Simulation summary

CaFN in P-1, #2 by DFT-r2SCAN -> calculated E_gap 1.21 eV
Ge2K2LiRbSi2 in Pnma, #62 by DFT-r2SCAN -> mass per unit volume 2.60 g/cm^3, ΔE vs. competing phases 3 meV atom⁻¹, E_coh 2.89 eV atom⁻¹
B3Se in P-3m1, #164 by r2SCAN+rVV10 -> mass per unit volume 3.40 g/cm^3, ΔE vs. competing phases 159 meV atom⁻¹, E_coh 5.42 eV atom⁻¹
Li6MnO4 in P42/nmc, #137 by DFT-HSE06 -> enthalpy of formation -1.90 eV atom⁻¹